TASK on r²SCAN geometries run on β-phase Ga2O3 (C2/m) at a doping level of 1.6×10²¹ cm⁻³ (S substituting for 2.78% of the O atoms), periodic array of neutral dopants, site beside 3 Ga (1 of them tetrahedral), at the undoped r2SCAN lattice, no spin-orbit coupling (remark: not checked against measurements) finished: CBM shift upon doping, with host-core alignment = 0.130 eV, unfolded spectral weight of the conduction band minimum = 97 %, S share of the CB edge = 1.5 %
scalar-relativistic LDA run on two-atom system of uncharged Y and Tl in free space, head-on approach along the lowest potential curve found, at the stated c.m. energy (remark: not checked against measurements; lacks spin-orbit coupling, which matters here) finished: minimum approach distance at an energy of 1 eV = 2.198 angstrom, minimum approach distance at an energy of 3 eV = 2.062 angstrom, minimum approach distance at an energy of 10 eV = 1.820 angstrom, minimum approach distance at an energy of 30 eV = 1.549 angstrom, minimum approach distance at an energy of 100 eV = 1.239 angstrom
HSE06+rVV10 on r²SCAN+rVV10 geometries run on one Co atom adsorbed on 6% biaxially tensile-strained free-standing pristine monolayer 1H-WSe2 (remark: the same calculation in r2SCAN+rVV10 missed its lab check) finished: binding energy at the most stable site, relative to the free atom (positive = bound) = 2.29 eV
r²SCAN+rVV10 run on slab model of the tetragonal Hf0.5Zr0.5O2 (112) surface (P42/nmc, free-standing, 8 cation layers), indices based on a 3.6 × 3.6 × 5.2 Å unit cell, alternating Hf/Zr layers, 2 substitution(s) of 2 F for one O per 37 Å² on each side (remark: not checked against measurements) finished: ⟨q_Bader⟩ of cations in cation layer 1 (surface layer = 1, average of both faces) = 2.72 e, ⟨q_Bader⟩ of cations in cation layer 2 (surface layer = 1, average of both faces) = 2.69 e, ⟨q_Bader⟩ of cations in cation layer 3 (surface layer = 1, average of both faces) = 2.67 e, ⟨q_Bader⟩ of cations in cation layer 4 (surface layer = 1, average of both faces) = 2.67 e
LAK run on orthorhombic YPdAl, r²SCAN geometry, b < a < c setting finished: mean Fermi velocity v_F = 5.04 ×10⁵ m/s
rev-vdW-DF2 run on inward migration of H at the CoSi2(111) surface with Si termination, H at 2.0 at./nm², from its strongest binding site on the surface to its strongest within 2.58 Å below it (remark: not checked against measurements; the thin clean slab is slightly more stable with its upper planes slid) finished: overall activation barrier E_a (not ZPE-corrected) = 1.29 eV, ZPE correction to E_a = -0.02 eV, pre-exponential factor at 300 °C = 8e+12 s⁻¹
LAK on r²SCAN geometries run on amorphous phase of In-Ga-Zn-O with 5:1:6 cation stoichiometry, Zn atom (neighbours O at 1.94, 1.97 and 2.07 Å; H at 1.67 Å; nearest metal Zn at 2.65 Å; 1.67 Å from the defect) at interstitial H (charge 0; as H on metal; nearest metals Zn at 1.7 Å, Zn at 1.7 Å, In at 3.0 Å, Ga at 3.3 Å and Zn at 3.7 Å) (remark: a learned potential made the glass; the structure isn't a minimum in HSE06; this form is never the stable one in HSE06) finished: atomic s spin population ρ_s in the PAW sphere = 0.002 electrons, on-site p spin magnetisation within the PAW radius = 0.019 electrons, d-orbital spin population in the atom's PAW sphere = 0.056 electrons
r²SCAN+rVV10 run on Al0.75Sc0.25N in the flat-layer P6_3/mmc-type hexagonal structure (planarity imposed), 12.5% of cation sites occupied by La, 0 GPa, Al30Sc12La6N48 quasirandom supercell, single configuration finished: mean Bader charge on Al atoms = 2.49 e, mean Bader charge on La atoms = 1.79 e, mean Bader charge on Sc atoms = 1.88 e, mean Bader charge on N atoms = -2.25 e